## molybdenum (Im$\bar{3}$m, no. 229), cleavage through a sheet of Y on Mo sites in the (100) plane, Y coverage 2.52 atoms nm⁻² or 1 per 4 primitive 1×1 cells, no net cell charge, cleavage through a 1.58 Å interlayer gap
r2SCAN+rVV10 on r2SCAN geometries results
remark: the same calculation in r2SCAN missed its lab check; r2SCAN probably overstates the clean faces' magnetism
change in relaxed ideal work of fracture per Y atom (energy at the new surface minus that in the bulk, negative if embrittling): -3.55 eV
relative shift of the relaxed separation work from the pure-crystal value: -19.1 %